compound	space group	method	energy of formation [eV/atom]
Hf2ZnN	R-3m	RPA@r²SCAN	-0.95